Calculated properties

Compound, Case, Theory, Remark, Result
reaction 2 Ru(chd)(CO)3(g) + 9 SiH2Cl2(g) → Ru2Si3(s) + 2 C6H6(g) + 6 SiHCl3(g) + 6 CO(g) + 8 H2(g), "chd: 1,3-cyclohexadiene", optB88-vdW//rev-vdW-DF2, "this method missed its lab check, putting depositions too far uphill", electronic reaction energy 1.68 eV; reaction free energy with each gas at 1 bar (200 °C) -5.62 eV; reaction free energy with each gas at 1 bar (300 °C) -6.93 eV; reaction free energy with each gas at 1 bar (400 °C) -8.24 eV
"Pca2₁ ZrO2 with 6.25% Sc on cation sites, compensated by vacancies on 1.56% of O sites", "(111) film at -3% biaxial strain, one quasi-random Zr30Sc2O63 cell", r2SCAN meta-GGA, not checked against measurements, lattice constant a 5.204 Å; lattice constant b 5.017 Å; lattice constant c 5.071 Å
gas-phase reaction PtMe2(cod) + HF → PtMeF(cod) + CH4, "cod: 1,5-cyclooctadiene", transition-state theory on PBE0-D3(BJ), not checked against measurements; the barrier from the reactants' complex may be much higher, log10 of the rate per molecule in s⁻¹ under 100 Pa of the co-reactant (200 °C) -6.0; log10 of the rate per molecule in s⁻¹ under 100 Pa of the co-reactant (300 °C) -4.5; log10 of the rate per molecule in s⁻¹ under 100 Pa of the co-reactant (400 °C) -3.4
amorphous HfO2 surface bearing 6.7 OH groups per nm², "reaction Mo(CO)6 → Mo(CO)5* + CO, 1.19 nm² cell, gas at 10 Pa", transition-state theory on optB88-vdW//r2SCAN+rVV10, r2SCAN+rVV10 missed its lab check on sticking probabilities; one patch of a glass that a learned potential made, "log10 of the net rate per site in s⁻¹, ignoring competing reactions (150 °C) -4.1; log10 of the net rate per site in s⁻¹, ignoring competing reactions (250 °C) -3.3; log10 of the net rate per site in s⁻¹, ignoring competing reactions (350 °C) -2.8; log10 of the net rate per site in s⁻¹, ignoring competing reactions (450 °C) -2.4"
fluorinated monoclinic ZrO2(-111) surface at a F coverage of 18.0 nm⁻², "reaction Zr* + F* + Ga(NMe2)3(g) → Zr(NMe2)* + GaF(NMe2)2(g) at a top Zr atom (originally bonded to already come out onto the surface, 6.4 Å from its site, and has 6 F), in a rebuilt form of the surface, 1.33 nm² cell", rev-vdW-DF2//r2SCAN+rVV10, "not checked against measurements; includes a rearrangement of the surface; the surface has many rebuilt forms, and lower ones may exist; the surface is metastable, as it has a lower form", reaction energy of the ligand's uptake 0.13 eV
"strontium- and titanium-codoped wurtzite AlN, with 4.17% and 4.17% of cation sites occupied, respectively", "stress-free, one quasi-random Al44Sr2Ti2N48 cell", r2SCAN meta-GGA, not checked against measurements, lattice constant a 3.153 Å; lattice constant c 5.023 Å
"Pca2₁ ZrO2 with 18.8% Lu on cation sites, compensated by vacancies on 4.69% of O sites", "stress-free, one quasi-random Zr26Lu6O61 cell", GGA-PBEsol, the polar phase is strongly distorted, mean static permittivity (at fixed strain) 29.6; static permittivity along the long axis a (at fixed strain) 24.8; static permittivity along b (at fixed strain) 27.4; static permittivity along the polar axis c (at fixed strain) 36.7
amorphous In-Ga-Zn oxide (In:Ga:Zn = 1:2:1), "O atom (neighbours Ga at 1.85 Å (which has 4 O), Ga at 1.96 Å (5 O), Zn at 2.08 Å (5 O), In at 2.19 Å (5 O)), defect-free, quenched sample 2, 1 eV broadening, energy scale calibrated to ZnO's measured peak", LAK with a full core hole on r2SCAN geometries, such values missed their lab check; a learned potential made the glass, onset of the O K-edge absorption (where the cross-section reaches 0.25 Mb) 532.60 eV; centroid of the O K-edge absorption (over 528 to 548 eV) 538.96 eV; peak energy of the O K-edge absorption (1st of 3 peaks) 535.2 eV; peak energy of the O K-edge absorption (2nd of 3 peaks) 537.4 eV; peak energy of the O K-edge absorption (3rd of 3 peaks) 541.1 eV